{"formula": "Mo substituting for Al at the RuAl(110)/Ta-terminated WC-type TaN(0001) coincidence interface", "case": "area per solute 1.51 nm², supercell with 6:10 surface cells, rotation angle 24.7°, in-plane strains in TaN of 1.6% and -0.5%", "xc": "DFT (r2SCAN)", "remark": "not checked against measurements; an idealized interface, with no sites tried inside the TaN; its electronic state is unsure; the host has moments that may be an artifact; the conductor would break within itself first", "substitutional-solute segregation energy to the RuAl fracture surface from bulk RuAl (negative for favorable segregation) [eV]": -0.13}